Si₂Se [P2₁/m] by BEEF-vdW -> compression modulus 26 GPa
Ga₈As₃Sb₅ [Amm2], neutral vacancy on the Ga sublattice (V_Ga) (site 2 of 6), 32-atom supercell, elemental reference states by SG4 (remark: doubtful: it includes the strain energy of another functional's geometry) -> energy of formation 2.2 eV
MnCoS₃ [P2₁/m], (100)-oriented surface, 11.3 Å thick by HISS (remark: doubtful: it includes the strain energy of another functional's geometry) -> surface energy per unit area 0.4 J/m²
Cu₂AgSrSb₂ [P-3m1], (10-10)-oriented surface, 11.4 Å thick by HISS -> density of states within about 0.2 eV of the Fermi energy 0.342 states/eV per atom
Ca₃Sr₃As₄P₂ [P-62m] by r²SCAN -> effective mass of electrons 0.23 m_0
Sr2SeBr2 [R-3m], sheet, 3 layers by HSE06+D3 -> calculated energy gap 4.5 eV
Pb₆SeS₂Br₆ [C2/m] by r2SCANh (remark: doubtful: it includes the strain energy of another functional's geometry) -> ΔE_mix vs. R-3m Pb₂SeBr₂ and R-3m Pb₂SBr₂ 1.556 meV atom⁻¹
In₄CuPd [I422] by PET-OMAD-S (machine-learned potential) -> modulus of rigidity (Hill average) 19.15 GPa, Hill-averaged Young's modulus 53.18 GPa, c11 108.2 GPa, c12 65.99 GPa, c13 67.15 GPa, c33 101.5 GPa
Sc₄CSn₂ [I4/mmm] by PBEsol -> lowest optical phonon frequency at Γ (imaginary shown as negative) 94.70 cm⁻¹
NbTi₂C [C2/m], (110)-oriented surface, 10.3 Å thick by HISS -> density of states within about 0.2 eV of the Fermi energy 0.591 states/eV per atom
iron dititanate (FeTi₂O₅) [P-1], F-for-O substitution (F_O) (next to 2 Fe and 2 Ti), 1/20 substitution by r²SCAN -> substitutional energy -0.1 eV
Ni₂ZrSi₂ [P4/nmm] by HSE06 -> calculated energy gap 0.0 eV